| formula | symmetry | functional | remark | result |
|---|---|---|---|---|
| Ga3PNSb | P3m1 | PBEsol | doubtful | density of electronic states g(E) within roughly 0.2 eV on either side of the Fermi level 0.178 states/eV per atom |
| Ta5Mo3N8 | Amm2 | r2SCAN+SOC | - | E_f -0.88 eV/atom |